Computed values

formula  space group  system  functional  peak thermoelectric power factor (PF) for holes at 600 K with a constant relaxation time of 10 fs [μW/(cm K²)]  p-type PF_max (best axis, 600 K, τ = 10 fs) [μW/(cm K²)]  p-type power factor anisotropy at 600 K (best-axis peak over worst-axis value at the same doping)
beta-Li3N  P63/mmc  temperature: 600, bands: hse06, doping: 21  Boltzmann transport at a constant relaxation time (r²SCAN's bands fitted to HSE06's, with spin-orbit coupling)  35.3  44.5  2.7
HgCl2  Cmce  temperature: 600, bands: hse06, doping: 21  Boltzmann transport at a constant relaxation time (r²SCAN's bands fitted to HSE06's, with spin-orbit coupling)  40.8  73.0  5.0
Tl4SnTe3  I4/mcm  temperature: 600, bands: hse06, doping: 21  Boltzmann transport at a constant relaxation time (r²SCAN's bands fitted to HSE06's, with spin-orbit coupling)  35.1  73.3  4.2
Cu2CsBr3  Cmcm  temperature: 600, bands: hse06, doping: 21  Boltzmann transport at a constant relaxation time (r²SCAN's bands fitted to HSE06's, with spin-orbit coupling)  10.1  18.3  9.6
CdHgCs2Br6  Fm-3m  temperature: 600, bands: hse06, doping: 21  Boltzmann transport at a constant relaxation time (r²SCAN's bands fitted to HSE06's, with spin-orbit coupling)  41.3  41.3  1.0